Li2Er3Rh5 in R-3m, rhombohedral was studied in r²SCAN, where its volume equals 16.7 Å³ per atom.